Computed values

| compound | space group | case | theory | result |
|---|---|---|---|---|
| wurtzite OZn | No. 186 | F_O-Ag_Zn complex | PBE0 | charge-state transition level (1+/0) referenced to the VBM 1.10 eV |
| BeGeP2 | I-42d | P vacancy, in the growth that favours it most | r²SCAN with HSE06 band edges | E_f(q = +1, E_F = E_VBM) 1.60 eV; E_f(q = 0, E_F = E_VBM) 2.14 eV; E_f(q = -1, E_F = E_VBM) 3.25 eV |